Crystal; Symmetry; System; Theory; Result
CuFeV₄O₁₂; C2; -; Boltzmann equation in r2SCAN+U; mean relative phonon linewidth at 300 K (BTE, r2SCAN+U) 8.14 %
Mn₃Cr(PO₄)₄; P1̄; temperature: 300; Boltzmann equation in r2SCAN+U; "mean relative phonon linewidth at 300 K (BTE, r2SCAN+U) 2.39 %; relative contribution of phonon coherences to the lattice thermal conductivity at 300 K (BTE, r2SCAN+U) 12.02 %"
MgMo2O4; Fd-3m; temperature: 300; Boltzmann equation in r2SCAN+U; "mean relative phonon linewidth at 300 K (BTE, r2SCAN+U) 0.63 %; relative contribution of phonon coherences to the lattice thermal conductivity at 300 K (BTE, r2SCAN+U) 1.45 %"
Mg₈Mn₃O₁₁; R3̄m; -; Boltzmann equation in r2SCAN+U; mean relative phonon linewidth at 300 K (BTE, r2SCAN+U) 1.50 %
FeSbO₄; I4₁md; temperature: 300; Boltzmann equation in r2SCAN+U; "mean relative phonon linewidth at 300 K (BTE, r2SCAN+U) 1.11 %; relative contribution of phonon coherences to the lattice thermal conductivity at 300 K (BTE, r2SCAN+U) 2.30 %"
Li₄UO₅; I4/m; -; Boltzmann equation in r2SCAN+U; mean relative phonon linewidth at 300 K (BTE, r2SCAN+U) 11.62 %
double perovskite Ba₂NiWO₆; -; temperature: 300; Boltzmann equation in r2SCAN+U; "mean relative phonon linewidth at 300 K (BTE, r2SCAN+U) 1.37 %; relative contribution of phonon coherences to the lattice thermal conductivity at 300 K (BTE, r2SCAN+U) 4.61 %"
CaCu₃Sn₄O₁₂; Im3̄; -; Boltzmann equation in r2SCAN+U; mean relative phonon linewidth at 300 K (BTE, r2SCAN+U) 2.48 %
CuMo₂O₇; P2/c; -; Boltzmann equation in r2SCAN+U; mean relative phonon linewidth at 300 K (BTE, r2SCAN+U) 15.13 %
Mg30NbVO32; P4/mmm; -; Boltzmann equation in r2SCAN+U; mean relative phonon linewidth at 300 K (BTE, r2SCAN+U) 0.81 %
Ti₂VO₄; C2/m; temperature: 300, grain: 50; Boltzmann equation in r2SCAN+U; "mean relative phonon linewidth at 300 K (BTE, r2SCAN+U) 0.93 %; relative contribution of phonon coherences to the lattice thermal conductivity at 300 K (BTE, r2SCAN+U) 1.23 %"
Li2VSiO5; P4/nmm; -; Boltzmann equation in r2SCAN+U; mean relative phonon linewidth at 300 K (BTE, r2SCAN+U) 10.74 %
Fe14O15; P-1; -; Boltzmann equation in r2SCAN+U; mean relative phonon linewidth at 300 K (BTE, r2SCAN+U) 3.19 %